| Formula | System | Theory | Remark | Quadrupole coupling C_Q of ¹⁷O [MHz] |
|---|---|---|---|---|
| InGaZnO4 (amorphous) | O atom (bonded to 1 In, 1 Ga and 2 Zn at 1.82 to 2.43 Å), defect-free quenched configuration #3 | LAK on r2SCAN geometries | such values missed their lab check; a learned potential made the glass | 3.66 |